DFT results

Lu$_2$NiFeO$_6$ (#14) by r²SCAN+U (remark: the magnetic order is undecided) -> magnetization M 0.60 μB/atom
LiCa$_2$BiO (#123), (1 0 1) facet by r²SCAN+rVV10 (remark: may be polar) -> surface formation energy 1.44 J/m2